{"formula": "Ti2SnGeO8", "sg": "Cmm2", "xc": "PBEsol", "conduction-band effective mass [m₀]": 1.40}
{"formula": "In4P2AsSb", "sg": "R3m", "xc": "MACE-MPA-0 (machine-learned potential)", "frequency of the lowest Γ-point optical mode (negative values denote imaginary frequencies) [cm⁻¹]": 31.46}